rock-salt ZnO [Fm-3m], +0.75% biaxial strain in the (110) plane by DFT (r2SCAN) -> energy relative to the unstrained cell 1.072 meV/atom, mean in-plane stress, positive in tension 2.290 GPa
ordered Mg0.5Cd0.5Te [Pmn21, no. 31] by OFR2 -> formation energy -0.70 eV/atom
Li3Ga [Fm-3m, no. 225], -2.4% biaxial strain in the (110) plane by hybrid DFT (HSE06) -> computed band gap 0.00 eV
Ca3Li2Zn2P4 [P-3m1, no. 164] by DFT (PBEsol) -> hole mass (harmonic mean over directions) 0.270 m_e, shear modulus (Hill average) 45.64 GPa, Young's modulus (Hill average) 109.9 GPa, elastic constant C11 139.6 GPa, elastic constant C12 31.15 GPa